When the neutral Zr self-interstitial in ordered Hf$_{0.75}$Zr$_{0.25}$O$_2$ [Pmm2, #25] (24-atom cell) is calculated with revTPSS, the computed largest spacing between adjacent energy levels near the Fermi level is 2.486 eV and the computed occupied-unoccupied gap is 1.130 eV.

When neutral Te on the Se site in ordered CdSe$_{0.4}$Te$_{0.6}$ [Imm2, #44] (30-atom cell) is calculated with HSE12, the computed largest spacing between adjacent energy levels near the Fermi level is 1.681 eV and the computed occupied-unoccupied gap is 1.681 eV. Experiment gives undoped CdSe0.4Te0.6 (alloy) a band gap of 1.32 eV (minimum of gap versus composition).